Crystal & Case & Theory & Remark & Result \\
\hline
gaseous Ni(dmap)2 & name: bis(1-dimethylamino-2-propoxo)nickel & ωB97X-D3(BJ) & - & Ni(center)–O(ligand) distance 1.841 angstrom; Ni(center)–N(ligand) distance 1.946 angstrom; angle subtended at Ni by two N atoms 178 °; θ_min(N–Ni–O) 89 °; θ_max(N–Ni–O) 91 °; angle subtended at Ni by two O atoms 179 ° \\
gaseous Ni(acac)2 & name: bis(acetylacetonato)nickel & ωB97X-D3(BJ) & a ground state's spin is unsure & Ni(center)–O(ligand) distance 1.872 angstrom; minimum O-Ni-O angle 86 °; largest oxygen–nickel–oxygen bond angle 180 ° \\
gaseous Ni(OMe)2⁻ & doublet, anion of: dimethoxonickel & ωB97X-D3(BJ) & - & Ni(center)–O(ligand) distance 1.825 angstrom; angle subtended at Ni by two O atoms 180 ° \\
gas-phase protolysis Ni(acac)2 + CH3OH → Ni(CH3O)(acac) + Hacac & Hacac: acetylacetone (enol), acac: acetylacetonate & ωB97X-D3(BJ) & - & d(Ni–O) of the new bond in the first product 1.75 angstrom; Ni–O Mayer bond order in the first product (new bond) 1.02; Hirshfeld charge of Ni in the first product 0.42 e; H-O bond length in the second product (bond formed by the reaction) 1.01 angstrom; BO_Mayer(H–O) of the new bond in product 2 0.86 \\